Computed values

Compound & Space group & Case & Theory & Remark & Result & experiment \\
\hline
Sr$_{2}$ZrPbO$_{6}$ & P4/mmm & in the Ba$_{2}$ZrPbO$_{6}$ lattice & LDA & - & lowest optical phonon at the zone centre (negative if imaginary) -171.4 cm⁻¹; mean electronic relative permittivity 4.955; long-wavelength refractive index (mean over directions) 2.226; birefringence (extraordinary less ordinary index) -0.032 & - \\
CaMgAsI & Pmm2 & - & PBE0 & - & computed smallest direct gap 2.836 eV & - \\
B2 WMo & Pm$\bar{3}$m & - & PBEsol & - & density of states within about 0.2 eV of the Fermi level 0.519 states/eV per atom; mean Fermi velocity 6.433 10⁵ m/s; shear modulus (Hill average) 142.8 GPa; Young's modulus (Hill average) 370.3 GPa; elastic constant C11 525.8 GPa; elastic constant C12 192.6 GPa & - \\
cooperite (PtS) & - & +3% isotropic strain within the (100) plane & PBEsol & - & lowest optical phonon at the zone centre (negative if imaginary) 101.4 cm⁻¹ & - \\
Fe3Pt2Ni3 & Pmmm & - & r2SCAN & - & net moment 1.55 μB per atom & - \\
hexagonal InGaO$_{3}$ & - & ε_[0001] = +3%, uniaxial & PBEsol & - & mean transverse strain -0.847 % & - \\
orthorhombic tridymite (SiO2) & C2221 & +2% uniaxial strain along [001] & MACE-MPA-0 (machine-learned potential) & - & energy relative to the unstrained cell 1.317 meV/atom; uniaxial stress, positive in tension 1.233 GPa & - \\
rock-salt LiBr & - & - & PBE+D3(BJ) & - & shear modulus (Hill average) 21.18 GPa; Young's modulus (Hill average) 51.98 GPa; elastic constant C11 58.63 GPa; elastic constant C12 18.28 GPa; elastic constant C44 21.88 GPa & shear modulus = 14.7 GPa (rock salt, 300 K, Hill average of single-crystal elastic constants, ultrasonic pulse), Young's modulus = 37.67 GPa (NaCl structure, polycrystal, 298 K, Voigt-Reuss-Hill average of single-crystal constants, from single-crystal elastic constants), C11 = 39.4 GPa (rocksalt), C12 = 18.7 GPa (rocksalt), C44 = 19.3 GPa (NaCl structure, single crystal, 298 K, adiabatic, ultrasonic) \\
Ge$_{3}$Si$_{3}$N$_{8}$ & P$\bar{6}$ & - & LDA & doubtful & hole mass (harmonic mean over directions) 3.986 m_e & - \\
LaYN$_{2}$ & P4/mmm & - & PET-OMAD-S (machine-learned potential) & - & volume 16.4 Å³ per atom & - \\
Lu$_{3}$Co$_{6}$Ge$_{2}$ & Im$\bar{3}$m & - & PBE & - & energy of formation -0.42 eV per atom & - \\
ReNi$_{2}$Si & Fm$\bar{3}$m & in the MnNi$_{2}$Si lattice & PBEsol & doubtful & net moment 0.00 μB per atom & - \\
MnFe$_{2}$Co & R$\bar{3}$m & ε_[11$\bar{2}$0] = -2%, uniaxial & PBE & doubtful & net moment 0.93 μB per atom & - \\
ZrTaCu$_{2}$ & P4mm & - & LDA & doubtful: it includes the strain energy of another functional's geometry & energy of formation 0.06 eV per atom & - \\
MgCd$_{2}$ZnO$_{4}$ & Pm & - & PBEsol & - & energy of formation -1.53 eV per atom & - \\
Pb$_{2}$TiVS$_{6}$ & Pmm2 & - & PBE & - & net moment 0.10 μB per atom & - \\
GeSi$_{7}$ & R3 & -1.5% biaxial (0001) strain at constant perpendicular cell length & r2SCAN & doubtful & density of states within about 0.2 eV of the Fermi level 0.086 states/eV per atom & - \\
Zr$_{3}$InN$_{4}$ & Pm$\bar{3}$m & - & r2SCAN & - & density of states within about 0.2 eV of the Fermi level 0.284 states/eV per atom; shear modulus (Hill average) 119.4 GPa; Young's modulus (Hill average) 304.1 GPa; elastic constant C11 441.6 GPa; elastic constant C12 115.6 GPa; elastic constant C44 96.71 GPa & - \\
InScZnO$_{4}$ & R3m & 4 GPa & LDA & - & change in volume -2.244 % & - \\
TiCoNiAl & P4mm & - & r2SCAN & doubtful: it includes the strain energy of another functional's geometry & energy of formation -0.54 eV per atom & - \\
Hf$_{3}$ZrS$_{7}$Se & Cm & - & PBE+D3(BJ) & - & energy of formation -1.64 eV per atom & - \\
TaNb$_{3}$As$_{2}$P$_{2}$ & Pmm2 & -3.6% biaxial (001) strain at constant perpendicular cell length & r2SCAN & - & energy relative to the unstrained cell 70.98 meV/atom; mean in-plane stress, positive in tension -20.24 GPa & - \\
GaTaC$_{2}$ & P6$_{3}$mc & - & revTPSS & - & hole mass (harmonic mean over directions) 2.815 m_e & - \\
RbCuTiN$_{2}$ & P$\bar{4}$m2 & -1.6% isotropic strain within the (110) plane & PET-OMat-S+D3(BJ) (machine-learned potential) & - & volume 15.9 Å³ per atom & - \\